DFT results

| Compound | Symmetry | System | Theory | Remark | Result | lab value |
|---|---|---|---|---|---|---|
| Ti2CdBr4 | C2/m | - | DFT (PBEsol) | - | bulk modulus B_0 16 GPa | - |
| NiSi2P3 | Cc | - | DFT (r2SCAN) | - | density of states within about 0.4 eV of the Fermi energy 0.352 states/eV per atom; ΔE vs. Imm2 order 22.54 meV atom⁻¹ | - |
| Bi6O8Te | R-3 | - | PBEsol+D3(BJ) | - | electron effective mass 0.56 m_0 | - |
| BaPbScTiO6 | F-43m | - | DFT (PBEsol) | without LO-TO splitting | maximum zone-center phonon frequency (no LO-TO splitting) 749 cm-1 | - |
| ordered Ni3Si0.5Ge0.5 | P4/mmm | ε_[100] = -2%, uniaxial | DFT (r2SCAN) | - | average volume per atom 10.7 A^3/atom | - |
| ordered Ga0.75Al0.25P0.5As0.5 | Fmm2 | +1% biaxial strain parallel to (100) | hybrid DFT (HSE06) | - | lattice parameter a 7.832 Å; b 7.951 Å; c lattice constant 11.25 Å; crystal density 4.247 g/cm^3; ⟨d_NN⟩ 2.406 Å; minimum distance from P to its nearest neighbors 2.391 Å | - |
| VIrCoGe | P4mm | - | TM | - | density of states within about 0.2 eV of the Fermi energy 1.254 states/eV per atom; Fermi velocity averaged over the Fermi surface 2.022 10⁵ m/s | - |
| C5H10N10S2 | P-1 | - | r²SCAN+D3(BJ) | doubtful: two programs disagree under rVV10 | average volume per atom 11.7 A^3/atom | - |
| Cs2RhBr5 | P4/mmm | - | SevenNet-0 (machine-learned potential) | - | lowest ω_opt(Γ) (< 0 if imaginary) -60.70 cm-1 | - |
| CaLaY2Te4 | Imma | Imma order with 62% unlike pairs | hybrid DFT (HSE06) | - | density of states within about 0.4 eV of the Fermi energy 0.453 states/eV per atom | - |
| CuInSn | F-43m | ε_[100] = +2%, uniaxial | DFT (LDA) | - | calculated energy gap 0.00 eV | - |
| Hf4ZrN4 | I4/m | - | DFT (r2SCAN) | - | ΔE_f -1.73 eV/atom | - |
| Ag3CuS2 | I4_1/a | -1.6% biaxial strain parallel to (001) | DD-r²SCANH | - | calculated energy gap 1.79 eV | unstrained Ag3CuS2 (tetragonal, I41/amd): band gap 1.05 eV (298 K, direct, approximate value) |
| NbWAl6 | Cmmm | - | PET-OMAD-S (machine-learned potential) | without LO-TO splitting | maximum zone-center phonon frequency (no LO-TO splitting) 404 cm-1 | - |
| Al7P2As3Sb2 | Cm | - | DFT (PBEsol) | - | orientationally averaged effective hole mass (harmonic average) 0.303 m_0 | - |
| C11H12FIN4O3 | P1 | - | r²SCAN+rVV10 | - | orientationally averaged effective hole mass (harmonic average) 2.443 m_0 | - |